## Mn4AlZn3 (space group Im-3m)
RPA@PBEsol results
remark: doubtful: it includes the strain energy of another functional's geometry
energy of mixing ΔE_mix (reference states: MnAl and MnZn, both in space group Pm3̄m): 27.27 meV/atom